Computed values

According to PBEsol, KAg2AsO4 (space group I222) has a lattice constant a of 5.856 Å, a lattice constant b of 5.899 Å, a lattice constant c of 7.043 Å, a density of 5.375 g/cm³ and a mean distance to the nearest neighbour of 2.000 Å.
According to r²SCAN, NbMo3 (space group P2_1/m) has a mean distance from the Nb site to its 12 nearest neighbours of 2.907 Å.
At the PBEsol level, FeCo3Au3 (space group Cm) (+3% uniaxial strain along [100]) shows a volume of 13.7 Å³/atom.
At the HSE06 level, Sn4Hg2S3Te3 (space group Pm) (at 1 GPa) shows a lattice constant a of 7.512 Å, a lattice constant b of 4.344 Å, a lattice constant c of 10.97 Å, a density of 6.451 g/cm³, a mean distance to the nearest neighbour of 2.699 Å and a shortest distance from Hg to its first shell of neighbours of 2.505 Å.
At the PBEsol level, B4N2PAs (space group P3m1) shows a density of states within about 0.2 eV of the Fermi level of 0.090 states/eV per atom.
According to WC, ZrMnRh2 (space group P4/mmm) has a density of states within about 0.4 eV of the Fermi level of 0.475 states/eV per atom and a largest spin moment on one atom of 3.793 μB.
According to r²SCAN+D3(BJ), PdAgBr6 (space group C2/m) has a lattice constant a of 6.570 Å, a lattice constant b of 10.74 Å, a lattice constant c of 6.691 Å, a density of 5.058 g/cm³, a mean distance to the nearest neighbour of 2.512 Å and a β of the conventional cell of 105.4 °.
According to LDA (VWN), Sc2AgMg (space group Cmcm) has a density of states within about 0.2 eV of the Fermi level of 0.995 states/eV per atom.
At the r²SCAN level, W4Ge3Si5 (space group Cm) (+3.6% biaxial strain in the (010) plane, other dimensions held) shows a mean distance to the nearest neighbour of 2.655 Å, a shortest distance from Si to its first shell of neighbours of 2.640 Å and a longest distance from Si to its first shell of neighbours of 2.826 Å.
According to SevenNet-0 (machine-learned potential), Sc6In2ON (space group P4/mmm) has an elastic constant C44 of 32.29 GPa, a Poisson's ratio (Hill average) of 0.299, a longitudinal speed of sound in a polycrystal of 5.443 km/s, a transverse speed of sound in a polycrystal of 2.913 km/s and an elastic Debye temperature of 371.5 K.
According to r²SCAN, Pb3GeSe4 (space group I4/mmm) has a hole mass (harmonic mean over directions) of 0.120 m_e and a median energy of the optical transitions of 2.560 eV.
According to r²SCAN, CoPtNi2Al4 (space group P4mm) has a lowest optical phonon at the zone centre (negative if imaginary) of 82.09 cm⁻¹.